DFT results

At the rev-vdW-DF2 level, an adatom of Ti on free-standing monolayer 2H-MoS2 (remark: not checked against measurements) shows an E_f (q = 0) vs. hcp Ti of 1.82 eV.

At the hybrid DFT (HSE06) level, phosphorus atom replacing selenium in a free-standing 2H-WSe2 monolayer (remark: not checked against measurements) shows a formation energy when neutral (from black P and solid Se) of 1.58 eV.

According to hybrid DFT (HSE06), substitutional OH on the Se site in a freestanding 2H-MoSe2 monolayer (remark: not checked against measurements) has a formation energy when neutral (from O2 gas, H2 gas and solid Se) of -0.32 eV.

At the hybrid DFT (HSE06) level, an adatom of Cr on free-standing monolayer 2H-WS2 (remark: a hybrid suits the metal reservoir poorly; not checked against measurements) shows an E_form (neutral, bcc Cr reference) of 2.33 eV.

According to hybrid DFT (HSE06), B substituting for Se in free-standing monolayer 1T-PtSe2 (remark: depends on the cell's size; a hybrid suits the metal reservoir poorly; not checked against measurements) has a formation energy when neutral (from α-B and solid Se) of 2.48 eV.

At the hybrid DFT (HSE06) level, Y on N's site in free-standing monolayer h-BN (remark: the same atoms are lower as another defect; a lower bound, as the guest's own compounds aren't counted; not checked against measurements) shows an E^f[D^0] at the B-rich limit, with hcp Y as the Y reservoir of 7.16 eV and an E^f[D^0] at the N-rich limit, with hcp Y as the Y reservoir of 9.83 eV.

At the rev-vdW-DF2 level, O on Te's site beside a vacancy of Te in the same plane in free-standing monolayer 2H-MoTe2 (remark: not checked against measurements) shows a zero-charge defect formation energy, reservoirs O2 gas and elemental solid Te of 0.38 eV.

According to r2SCAN+rVV10, F substituting for S in free-standing monolayer 1T-SnS2 (remark: depends on the cell's size; a carrier spreads over the cell; not checked against measurements) has an E_f (q = 0) relative to F2 gas and α-S of -2.02 eV.

At the r2SCAN+rVV10 level, O on As's site in free-standing monolayer arsenene (buckled honeycomb) (remark: depends on the cell's size; not checked against measurements) shows a zero-charge defect formation energy, reservoirs O2 gas and elemental solid As of -0.34 eV and a formation energy when neutral (with As from the monolayer itself and the rest from the elements) of -0.25 eV.

According to hybrid DFT (HSE06), O adatom on a freestanding GaSe monolayer (remark: the same atoms are lower as another defect; not checked against measurements) has a neutral defect formation energy referenced to O2 gas of -0.02 eV.